DFT results

manganese indium gallium oxide (MnIn2GaO6) [P-6m2] (double counting: following, kelvin: 600) was studied in PBEsol+DMFT at 600 K, where its magnetic-ion share of the DOS at whichever edge of that gap has the smaller share equals 61 %.

Ca2FeTeCl4 [P-3m1] (double counting: following, kelvin: 600) was studied in PBEsol+DMFT at 600 K, where its magnetic-ion share of the DOS at whichever edge of that gap has the smaller share equals 0.0 %.

Sr2NiO3Cl [P4/nmm] (double counting: following, kelvin: 600) was studied in PBEsol+DMFT at 600 K, where its magnetic-ion share of the DOS at whichever edge of that gap has the smaller share equals 0.0 %.

Na2Tl3MnO4 [P1] (double counting: following, kelvin: 600) was studied in PBEsol+DMFT at 600 K, where its magnetic-ion share of the DOS at whichever edge of that gap has the smaller share equals 30 %.

Within PBEsol+DMFT at 600 K, orthorhombic LaFeO3 is found to have a magnetic-ion share of the DOS at whichever edge of that gap has the smaller share of 38 %.

Within PBEsol+DMFT at 600 K, magnesium manganese telluride (MgMnTe2) [P-3m1] (double counting: following, kelvin: 600) is found to have a magnetic-ion share of the DOS at whichever edge of that gap has the smaller share of 2 %.

Within PBEsol+DMFT at 600 K, ordered Mg0.5Cd0.5Fe2O4 [F-43m] is found to have a magnetic-ion share of the DOS at whichever edge of that gap has the smaller share of 44 %.

Within PBEsol+DMFT at 600 K, manganese titanium bromide (MnTiBr5) [C2/m] (double counting: following, kelvin: 600) is found to have a magnetic-ion share of the DOS at whichever edge of that gap has the smaller share of 87 %.